transition-state theory on r2SCAN+rVV10 predicts that the reaction RuO4 → RuO3* + O* at a full inhibitor layer of methanethiol (bound by MeSH → CH3S* + ½ H2; 6.3 per nm²), less one molecule per cell, on clean ruthenium (0001) surface (10 Pa gas pressure, 1.57 nm² cell) (remark: not checked against measurements; from a constrained structure, not a true saddle; the inhibitors move aside, over an unknown barrier; with estimated vibrations) has a log10 kr (reverse reaction, kr in s⁻¹) at 250 °C of 1.9 and a log10 of the reactive uptake coefficient at 250 °C of 0.0. transition-state theory on rev-vdW-DF2//r2SCAN+rVV10 gives the reaction MoOF4 → MoOF3* + F* at a full inhibitor layer of acetylacetone (enol) (bound by Hacac → C5H7O2* + ½ H2; 2.7 per nm²) on clean tungsten (110) surface (10 Pa gas pressure, 1.48 nm² cell) (remark: not checked against measurements; other bonds change too; with estimated vibrations) a log10 kr (reverse reaction, kr in s⁻¹) at 400 °C of 5.1. transition-state theory on optB88-vdW//r2SCAN+rVV10 gives the reaction Hf(NMe2)4 → C8H23HfN4* + H* (by C-H scission; Hf(NMe2)4 = tetrakis(dimethylamido)hafnium) at a full inhibitor layer of bis(dimethylamino)dimethylsilane (bound by SiMe2(NMe2)2 → SiC6H17N2* + ½ H2; 2.0 per nm²) on clean molybdenum (110) surface (10 Pa gas pressure, 1.54 nm² cell) (remark: not checked against measurements; a product has no bond to the surface, and might desorb; an unconfirmed saddle; the inhibitors move aside, over an unknown barrier; with estimated vibrations) a log10 kr (reverse reaction, kr in s⁻¹) at 250 °C of 5.7. transition-state theory on rev-vdW-DF2//r2SCAN+rVV10 predicts that the reaction RuO4 → RuO3* + O* at a full inhibitor layer of trimethoxy(propyl)silane (bound by Si(nPr)(OMe)3 → SiC5H13O2* + CH3O*; 1.7 per nm²) on clean TiN (100) facet (10 Pa gas pressure, 1.78 nm² cell) (remark: not checked against measurements; an unconfirmed saddle; other bonds change too; with estimated vibrations) has a log10 kr (reverse reaction, kr in s⁻¹) at 250 °C of 9.7 and a log10 of the reactive uptake coefficient at 250 °C of 0.0. transition-state theory on rev-vdW-DF2//r2SCAN+rVV10 gives the reaction MoCl5 → MoCl4* + Cl* at a full inhibitor layer of benzotriazole (bound by benzotriazole + OH* → C6H4N3* + H2O; 3.6 per nm²), less one molecule per cell, on a-Al₂O₃ (7.2 OH/nm²) (10 Pa gas pressure, 1.11 nm² cell) (remark: not checked against measurements; a product has no bond to the surface, and might desorb; an unconfirmed saddle; one patch of a glass that a learned potential made; other bonds change too; the slab has a lower form; with estimated vibrations) a log10 kr (reverse reaction, kr in s⁻¹) at 400 °C of 1.6. transition-state theory on rev-vdW-DF2//r2SCAN+rVV10 gives the reaction [C4H9S]* + MoO2Cl2 → Cl* + [C4H9S]MoO2Cl at a full inhibitor layer of butanethiol (bound by BuSH → C4H9S* + H*; 0.8 per nm²) on pristine amorphous HfO₂ (10 Pa gas pressure, 1.19 nm² cell) (remark: not checked against measurements; an unconfirmed saddle; in the adsorbed product the ligand only bridges to the surface; one patch of a glass that a learned potential made; with estimated vibrations) a log10 kr (reverse reaction, kr in s⁻¹) at 400 °C of 7.9. transition-state theory on HSE06-D3(BJ)//r2SCAN+rVV10 gives the reaction OH* + MeSH → SMe* + H2O (MeSH = methanethiol) on a-SiO₂ (4.1 OH/nm²) (10 Pa gas pressure, 1.45 nm² cell) (remark: r2SCAN+rVV10 missed its lab check on sticking probabilities; one patch of a glass that a learned potential made; the reference surface relaxed to a lower form; the slab has a lower form) a log10 kr (reverse reaction, kr in s⁻¹) at 250 °C of 4.1 and a log10 of the reactive uptake coefficient at 250 °C of -15.6. transition-state theory on r2SCAN+rVV10 predicts that the reaction N-H* + MoO2(acac)2 → N-MoO2(acac)* + Hacac (MoO2(acac)2 = bis(acetylacetonato)dioxomolybdenum) at a full inhibitor layer of acetylacetone (enol) (bound by Hacac + NH2* → C5H7O2* + NH3; 3.4 per nm²), less one molecule per cell, on amorphous Si₃N₄ surface with 4.3 NH₂ nm⁻² and 4.3 NH nm⁻² (10 Pa gas pressure, 1.16 nm² cell) (remark: not checked against measurements; its edge-sharing tetrahedra may be unusually reactive; one patch of a glass that a learned potential made; the slab has a lower form; with estimated vibrations) has a log10 kr (reverse reaction, kr in s⁻¹) at 250 °C of 3.2 and a log10 of the reactive uptake coefficient at 250 °C of -17.3. transition-state theory on optB88-vdW//r2SCAN+rVV10 gives the reaction Ru(chd)(CO)3 → Ru(chd)(CO)2* + CO* (Ru(chd)(CO)3 = tricarbonyl(1,3-cyclohexadiene)ruthenium) on clean platinum (111) surface (10 Pa gas pressure, 1.07 nm² cell) (remark: r2SCAN+rVV10 missed its lab check on sticking probabilities; a lower path may exist; its electronic state is in doubt) a log10 kr (reverse reaction, kr in s⁻¹) at 250 °C of 4.1 and a log10 of the reactive uptake coefficient at 250 °C of 0.0.